At the r2SCAN meta-GGA level, Hf2Ga [I4/mcm] shows a resistivity at 300 K of 37.0 μΩ cm.
At the PBEsol + spin-orbit coupling level, Hf2RhAu3 [P4mm, No. 99] shows a resistivity at 300 K of 48.0 μΩ cm.
According to r2SCAN meta-GGA, ScGe3 [Cmcm] has a resistivity at 300 K of 21.0 μΩ cm.
At the r2SCAN meta-GGA level, Nb3Te2 [I4/mmm] shows a resistivity at 300 K of 36.0 μΩ cm.
At the r2SCAN meta-GGA level, ZrPd2Pt5 [I4/mmm] shows a resistivity at 300 K of 26.0 μΩ cm.
According to PBEsol + spin-orbit coupling, ScPtIn [P-62m, No. 189] has a resistivity at 300 K of 63.0 μΩ cm.
At the r2SCAN meta-GGA level, LaRhAs [I41md, No. 109] shows a resistivity at 300 K of 83.0 μΩ cm.
According to r2SCAN meta-GGA, Zr4CO [Pnc2, No. 30] has a resistivity at 300 K of 150.0 μΩ cm.
At the r2SCAN meta-GGA level, SrAuAl [P213, No. 198] shows a resistivity at 300 K of 32.0 μΩ cm.
At the DFT (PBEsol) level, LaFe4Al8 [I4/mmm, No. 139] shows a resistivity at 300 K of 56.0 μΩ cm.
At the r2SCAN meta-GGA level, L21 Cu2ZrAl shows a resistivity at 300 K of 17.0 μΩ cm.
At the PBEsol + spin-orbit coupling level, NiAs-type nickel bismuthide [P63/mmc, No. 194] shows a resistivity at 300 K of 13.0 μΩ cm.